Simulation summary

Task: estimate the PBEsol result for the band of the antisymmetric deformation of CH3 bonded to N (mixed with the umbrella of CH3 bonded to N; the higher in wavenumber of 2 such; 16 modes per cell) at the reacting site after the step Hf(NMe2)4 → Hf(NMe2)3* + NMe2* on Ru(0001) with 0.25 ML of O in hcp hollows, (2×2) (1.0 nm² cell) (remark: not checked against measurements; the product may have lower forms).
Answer: infrared intensity (per cell, field normal to the surface) 13 km/mol

Task: estimate the r2SCAN result for an In atom (bonded to 6 O at 2.10 to 2.35 Å) in amorphous In-Ga-O with In:Ga = 2:1 (defect-free, quenched sample 7) (remark: such values missed their lab check, which had only other elements; a learned potential made the glass).
Answer: quadrupole coupling C_Q of ¹¹⁵In -226 MHz and field-gradient asymmetry η 0.68

Task: estimate the rev-vdW-DF2//r2SCAN+rVV10 result for the reaction OH* + MeOH → OMe* + H2O (surface group's replacement) on hydroxylated monoclinic HfO2(-111), with 2.3 terminal OH and 2.3 bridging OH per nm² (1.31 nm² cell) (remark: not checked against measurements).
Answer: adsorption energy before reaction (negative if bound) -1.32 eV, reaction energy (from the separated reactants to the separated products) -0.02 eV, reaction energy (from the separated reactants to the adsorbed products, before desorption) -1.02 eV and desorption energy of the gaseous product 0.99 eV

Q: What does r2SCAN on HSE06 geometries give for a substitutional Au atom next to a substitutional Sb atom in silicon-I (charge 0, spin 1, about C3v symmetry, nucleus: Au with 3 Si at 2.39 to 2.40 Å and 1 Sb at 2.62 Å, part of the defect and with the most spin) (remark: the ground state is unsure)?
A: The net spin on the atom (in its Voronoi cell) is 0.343 electrons.

Q: What does HSE06 give for a La atom occupying a Sc lattice site in cubic scandium oxide (on the 8a site with 6 O neighbours at a mean 2.12 Å) (remark: less sure for a partly filled d or f shell; the carriers may be the host's own; a charge may not be stable; the host's gap may be too narrow)?
A: The transition level above valence band (+2/0) is 0.68 eV and the transition level below conduction band (+2/0) is 5.04 eV.

Task: estimate the r2SCAN on r2SCAN+rVV10 geometries result for the adsorbed product of the step O-H* + RuCp2 → O-Ru(C5H5)* + CpH on hydroxylated (0001) surface of α-Al2O3 with a bridging OH density of 15.3 nm⁻² (coverage 0.73 per nm²) (remark: the product may have lower forms).
Answer: shift of the vacuum level by the adsorbate (relative to the adsorbate-free surface) 0.33 eV

Q: What does rev-vdW-DF2 give for As substitutional at the Ga site of freestanding single-layer GaSe?
A: The most stable charge with Fermi level in mid gap is 0.00 e.

Q: What does r2SCAN give for W hopping between interstitial positions in hexagonal MoC (molybdenum monocarbide) (space group P-6m2) (remark: not checked against measurements)?
A: The migration barrier (in all three dimensions) is 3.58 eV, the solution energy at the highest saddle (against bulk W) is 12.64 eV, the energy of the true interstitial above the lowest form, where it takes a host atom's site is 0.66 eV and the migration barrier as a true interstitial, never resting on a host atom's site is 2.93 eV.

Q: What does RPBE give for a single Nb adatom on bare RuAl(110) (remark: the same calculation in r2SCAN+rVV10 missed its lab check on metal adatoms)?
A: The adsorption energy from the free atom (negative if bound) is -5.874 eV.

Task: estimate the PBEsol ΔSCF on r2SCAN geometries result for a Ta atom occupying a Zr lattice site next to a missing Zr atom in monoclinic zirconia (space group P21/c) (charge -3, atom: O with 2 Zr at 1.93 to 2.01 Å, 2.1 Å from the defect) (remark: such values missed their lab check).
Answer: core-level O 1s binding-energy shift (relative to the same site in the perfect crystal) -1.29 eV and core-level O 1s binding-energy shift (relative to the mean over O's sites in the perfect crystal) -1.51 eV

Q: What does harmonic transition-state theory on RPBE//rev-vdW-DF2 give for the reaction Mo(N(CH3)2)4* + H* → Mo(N(CH3)2)3* + HN(CH3)2* on Si-terminated Mo5Si3(110) (remark: a lower path, on which other bonds change too, may exist; a much lower path may exist)?
A: The log10 of the forward rate constant in s⁻¹ (200 °C, per site at unit coverages) is -20.5, the log10 of the forward rate constant in s⁻¹ (300 °C, per site at unit coverages) is -15.1, the log10 of the forward rate constant in s⁻¹ (400 °C, per site at unit coverages) is -11.3 and the log10 of the backward rate constant in s⁻¹ (300 °C, per site at unit coverages) is -16.1.

Q: What does RPBE give for Zr substituting for Al at the Σ3 (111)[1-10] symmetric tilt grain boundary in CsCl-type RhAl (one solute atom per 0.61 nm²) (remark: not checked against measurements; the fracture surfaces are metastable)?
A: The Rice-Wang change in the work of separation per solute atom (negative if embrittling) (solute at its most stable site on either fracture surface) is -0.60 eV.

Task: estimate the PBEsol on r2SCAN+rVV10 geometries result for a free-standing (110) film of 10 cation layers cut from zinc blende (F-43m) GaN (indexed on a 4.5 × 4.5 × 4.5 Å cell, 2×2 cell, with 6 H2O taken up on each face per 57 Å² cell) (remark: not checked against measurements).
Answer: energy relative to the bulk wurtzite (P63mc) phase and free H2O at 0 K -167.9 meV per cation and energy of the crystal that it was cut from relative to the bulk wurtzite (P63mc) phase 11.9 meV per cation

Q: What does HSE06 give for the Mo interstitial in orthorhombic Si2CN4 (silicon carbodiimide nitride) (space group Aea2) (remark: a lower state may be missing; this method missed its lab check on levels)?
A: The zero phonon line (electron capture at charge +1) is 3.58 eV, the relaxation energy (electron capture at charge +1) is 1.03 eV, the mean phonon energy (electron capture at charge +1) is 75 meV, the lower bound on the Huang Rhys factor (electron capture at charge +1) is 13.7, the classical barrier to nonradiative capture (electron capture at charge +1) is 1.57 eV and the emission peak if radiative (electron capture at charge +1) is 2.54 eV.

Q: What does TASK give for V_O near the orthorhombic HfO2(100)/amorphous SiO2 interface (0.7 Å into the orthorhombic HfO2 from interface 1, at a site bonded to 2 Hf) (remark: one site in one model; a lower state of another sort isn't counted; the same calculation in HSE06 missed its lab check)?
A: The transition level above valence band of orthorhombic HfO2 (+2/+1) is 3.93 eV.

Task: estimate the r2SCAN result for a Zr atom occupying a Ga lattice site in cubic gallium phosphide (net spin 1 μB at charge 0 and 2 μB at charge -1) (remark: such energies were too low in their lab check).
Answer: vertical emission energy if radiative (electron capture at charge 0) 0.16 eV, vertical photoionization energy (electron release from charge -1) 0.30 eV, vertical emission energy if radiative (hole capture at charge -1) 1.55 eV and vertical photoionization energy (hole release from charge 0) 1.68 eV

Task: estimate the r2SCAN+rVV10 on r2SCAN geometries result for interstitial Co in amorphous Al3O3N (charge +2, Fermi level at mid-gap, mean over cells' lowest sites) (remark: not checked against measurements; a learned potential made the glass; the glass settled further in some cells).
Answer: solution energy (against bulk Co) 2.19 eV and solution energy (against a free Co atom) -2.71 eV

Q: What does RPBE//r2SCAN+rVV10 give for the reaction H2(g) + CH3* → H* + CH4(g) (exchange with a surface group; the molecule's H atom bonds to the surface group's C atom, and the rest of the molecule stays on the surface) at a surface Ga atom on otherwise clean GaAs(111)A-(2×2) (a neighbouring As bears H, 1.66 nm² cell) (remark: not checked against measurements)?
A: The activation barrier (from the adsorbed state) is 1.58 eV, the transition-state energy (relative to the separated reactants) is 1.62 eV, the reverse barrier (from the adsorbed products) is 2.01 eV and the overall barrier (largest rise from any state to a later one, desorption included) is 1.62 eV.

Task: estimate the r2SCAN with a full core hole result for an O atom (neighbours Zn at 1.82 Å (which has 3 O), Zn at 2.00 Å (4 O), Zn at 2.06 Å (4 O), Zn at 2.16 Å (4 O); 2.46 Å from the defect) at an O vacancy (charge +2; the missing O was bonded to 4 Zn; nearest metals Zn at 2.1 Å, Zn at 2.3 Å, Zn at 2.3 Å, Zn at 2.4 Å and Zn at 2.9 Å) in amorphous Ga-Zn-O with Ga:Zn = 1:5 (remark: such values missed their lab check; a learned potential made the glass).
Answer: shift of the onset of the O K-edge absorption (relative to the same atom without the defect) -0.45 eV and shift of the centroid of the O K-edge absorption (relative to the same atom without the defect) 0.02 eV

Task: estimate the HSE06 on r2SCAN geometries result for a Zn atom (bonded to 5 O; to 4 O without the defect; 3.13 Å from the defect) at an O vacancy (charge 0; the missing O was bonded to 2 Ga and 1 Zn; nearest metals Ga at 1.3 Å, Ga at 1.5 Å, Zn at 3.1 Å, Ga at 3.9 Å and In at 3.9 Å) in low-density a-InGaZnO4 model with ρ = 5.24 g·cm⁻³ (remark: such values missed their lab check; a learned potential made the glass).
Answer: quadrupole coupling C_Q of ⁶⁷Zn -26.1 MHz

Task: estimate the rev-vdW-DF2 result for the reaction WF6* → WF5* + F* on Si-terminated tetragonal WSi2(112) precovered with 4.8 CH3 per nm² (1.24 nm² cell) (remark: the layer rearranges into a higher form than its reference, and a lower one may exist; DFT didn't follow the whole path).
Answer: W-F distance in the transition state (breaking bond) 2.82 Å, magnitude of the transition state's imaginary frequency (rigid slab) 117 cm-1, net Bader charge on the adsorbate in the transition state -1.29 e and zero-point correction to the forward barrier -0.03 eV

Task: estimate the r2SCAN result for an O atom (bonded to 1 Ga and 3 Zn; 3.66 Å from the defect) at interstitial H (charge +1; as a hydroxyl; nearest metals Zn at 2.2 Å, Ga at 2.5 Å, Zn at 2.5 Å, Zn at 2.9 Å and Ga at 3.0 Å) in amorphous Ga-Zn oxide (Ga:Zn = 1:2) (remark: not checked against measurements; a learned potential made the glass; without the cell's charged background, about 0.2 eV higher per unit of positive charge; with the core hole its sign may differ).
Answer: initial-state O 1s binding-energy shift (relative to its element's mean in the defect-free film) 0.72 eV and initial-state O 1s binding-energy shift (relative to the same atom without the defect) 0.68 eV

Task: estimate the rev-vdW-DF2 result for CH3CH2OH* → CH2CH2OH* + H* on Mo(110) precovered with 5.3 I/nm² (1.12 nm² cell) (remark: this method missed its lab check on clean surfaces' barriers; the layer rearranges into a higher form than its reference, and a lower one may exist; the barrier may be too high, as the path starts above the reactants' lowest state).
Answer: activation barrier from the adsorbed reactant 1.17 eV

Q: What does r2SCAN+rVV10 give for a single Ta adatom on Pd(100) (remark: this method missed its lab check on barriers; the adatom is metastable, as it's lower once it enters or rearranges the surface; the slab's magnetism may be an artefact)?
A: The barrier for exchange with a surface atom is 0.170 eV.